tetragonal CoSn2 (space group I4/mcm), uniaxial strain ∥ [001]: -2.25%; PBEsol+DMFT; max. long-lived d moment (PM state): 0.166 Bohr magnetons; largest instantaneous d-electron local moment: 1.392 Bohr magnetons; ratio of the quasiparticle effective mass to the band mass: 1.350
tetragonal Y2PdMn3Ga4 (space group P-4m2); PBEsol+DMFT; max. long-lived d moment (PM state): 3.435 Bohr magnetons; largest instantaneous d-electron local moment: 3.607 Bohr magnetons
Cr2Cu3Ge (space group P63/mmc); PBEsol+DMFT (remark: not the ground state); max. long-lived d moment (PM state): 4.251 Bohr magnetons; largest instantaneous d-electron local moment: 4.351 Bohr magnetons
FeCo2Al4 (space group I4/mmm); PBEsol+DMFT; max. long-lived d moment (PM state): 0.199 Bohr magnetons; largest instantaneous d-electron local moment: 1.654 Bohr magnetons; ratio of the quasiparticle effective mass to the band mass: 1.435
trigonal Rh2Ga2Sn (space group P-3m1); PBEsol+DMFT; max. long-lived d moment (PM state): 0.029 Bohr magnetons; largest instantaneous d-electron local moment: 1.141 Bohr magnetons; ratio of the quasiparticle effective mass to the band mass: 1.061
tetragonal TaCo (space group P4/mmm); PBEsol+DMFT; max. long-lived d moment (PM state): 0.232 Bohr magnetons; largest instantaneous d-electron local moment: 1.473 Bohr magnetons; ratio of the quasiparticle effective mass to the band mass: 1.299
monoclinic RuBi2 (space group C2/m); PBEsol+DMFT; max. long-lived d moment (PM state): 0.125 Bohr magnetons; largest instantaneous d-electron local moment: 1.485 Bohr magnetons; ratio of the quasiparticle effective mass to the band mass: 1.139
orthorhombic SrCuNiP2 (space group F222), chemically ordered, I-4m2; PBEsol+DMFT; max. long-lived d moment (PM state): 0.067 Bohr magnetons; largest instantaneous d-electron local moment: 0.954 Bohr magnetons; ratio of the quasiparticle effective mass to the band mass: 1.199
cubic Nb6InGa (space group Pm-3); PBEsol+DMFT; max. long-lived d moment (PM state): 0.204 Bohr magnetons; largest instantaneous d-electron local moment: 1.746 Bohr magnetons; ratio of the quasiparticle effective mass to the band mass: 1.142
tetragonal Ba2ZrNbO6 (space group P4/mmm); PBEsol+DMFT; max. long-lived d moment (PM state): 0.369 Bohr magnetons; largest instantaneous d-electron local moment: 1.472 Bohr magnetons; ratio of the quasiparticle effective mass to the band mass: 1.358
tetragonal Sr2FeMoO6 (space group I4/mmm); PBEsol+DMFT; max. long-lived d moment (PM state): 4.690 Bohr magnetons; largest instantaneous d-electron local moment: 4.721 Bohr magnetons
monoclinic BaMnAs2O8 (space group C2/m); PBEsol+DMFT; max. long-lived d moment (PM state): 2.947 Bohr magnetons; largest instantaneous d-electron local moment: 3.141 Bohr magnetons